| Formula | Space group | Functional | Bulk modulus (Reuss bound) at 300 K calculated with r²SCAN [GPa] |
|---|---|---|---|
| BeBO3 | P2_1/c | r2SCAN, Reuss's bound at 300 K | 58.4 |